Simulation summary

- GdCoPb5 in P4/mmm, -1% biaxial strain in the (001) plane: r2SCAN near-Fermi-level density of states (DOS, window half-width ≈ 0.2 eV) 0.515 states/eV per atom, spin polarization near EF -28.67 %, largest local spin magnetic moment μ_spin 7.141 μB, strain-induced change in total energy 1.111 meV/atom, mean in-plane normal stress in the tension-positive convention -0.721 GPa
- Ba5Ga6 in P-6m2: TPSS (remark: doubtful: it includes the strain energy of another functional's geometry) formation energy from the elements -0.44 eV per atom
- Fe₄PtNi₃ in #12: r2SCAN net magnetic moment μ 1.72 μ_B/atom
- Mg₃Y₂Co₂ in #12: BEEF-vdW (remark: doubtful: it includes the strain energy of another functional's geometry) formation energy from the elements -0.11 eV per atom
- Ta₅Mn₃ in #123, +2.25% uniaxial strain along [001]: TM near-Fermi-level density of states (DOS, window half-width ≈ 0.2 eV) 0.349 states/eV per atom
- GePBr in #186, at 2 GPa: r2SCAN computed Eg 0.17 eV
- Cr8Sn in I4/mmm, on the lattice of Fe8Sn: r2SCAN near-Fermi-level density of states (DOS, window half-width ≈ 0.2 eV) 1.188 states/eV per atom
- BeZnSn₂As₄ in #121: SCAN hole effective mass (harmonic mean over directions) 0.085 mₑ
- Sc₃ZrAu₂ in #123: MACE-MPA-0 (machine-learned potential) (remark: without LO-TO splitting) top zone-centre optical mode 191 1/cm
- Mg₂SnS₄ in #121, +3.6% biaxial strain in the (100) plane: SevenNet-0 (machine-learned potential) strain-induced change in total energy 7.587 meV/atom, mean in-plane normal stress in the tension-positive convention 1.231 GPa
- Ga₂SeS in #160, +1% biaxial strain in the (0001) plane: rev-vdW-DF2 electron effective mass m* 0.14 mₑ
- CO₂ in #167, at 0.5 GPa: rVV10 electron effective mass m* 0.71 mₑ
- CsAgBr₂I in #139: PBEsol (remark: doubtful; without LO-TO splitting) top zone-centre optical mode 179 1/cm
- post-aragonite CaCO₃, at 4 GPa: AM05 (remark: doubtful) electron effective mass m* 1.86 mₑ
- Ba₂TaPbO₆ in #123: r2SCAN compression modulus 125 GPa
- PI₅ in #129, at 4 GPa: BEEF-vdW V/N 35.0 Å^3/atom
- Cd₃Zn₄SSe₆ in #8, +1.5% uniaxial strain along [010]: HSE06 V/N 25.1 Å^3/atom
- BaYLiSe₃ in #63: r2SCAN V/N 26.6 Å^3/atom
- TiNi₂Pt in #123, +3% biaxial strain in the (001) plane: PET-MAD-S 1.6 (machine-learned potential) strain-induced change in total energy 21.08 meV/atom, mean in-plane normal stress in the tension-positive convention 8.321 GPa
- AsNS₂F₆ in #12: HSE06+D3 computed min. direct gap 3.553 eV
- NbRu₅CuAl₅ in #119: PBEsol near-Fermi-level density of states (DOS, window half-width ≈ 0.4 eV) 0.391 states/eV per atom, arithmetic mean of the Voigt and Reuss shear moduli 106.8 GPa, Young's modulus (Voigt–Reuss–Hill average) 274.1 GPa, stiffness matrix element C11 365.1 GPa, stiffness matrix element C12 121.7 GPa, stiffness matrix element C13 147.8 GPa
- ZrNiSi₃ in #10: PBEsol Debye temperature (elastic) 577.4 K
- TiTa₃B₄ in #25, +2.4% uniaxial strain along [001], other dimensions held: PBEsol near-Fermi-level density of states (DOS, window half-width ≈ 0.2 eV) 0.245 states/eV per atom, strain-induced change in total energy 9.912 meV/atom, uniaxial stress (+ tensile, − compressive) 11.73 GPa
- Cd3SbBr3 in Pm-3m: optB88-vdW formation energy from the elements -0.70 eV per atom